Zn3SrS4 in No. 123 by DFT-LDA → volume per atom 18.4 Å³/atom